crystal	case	theory	remark	electronic free energy relative to Ab Bc stacking with 3×10¹³ holes per cm² [meV per unit cell]	electronic free energy relative to Ab Bc stacking with 1×10¹³ holes per cm² [meV per unit cell]	electronic free energy relative to Ab Bc stacking with 0.3×10¹³ holes per cm² [meV per unit cell]	electronic free energy relative to Ab Bc stacking with no carriers [meV per unit cell]
parallel bilayer of BN midway between Ab Bc and Ab Ca stacking	bottom-up stacking notation, uppercase anions, clamped-ion calculation with symmetric dual-gate doping and 300 K carriers	rev-vdW-DF2	not checked against measurements	3.22	3.89	4.10	4.17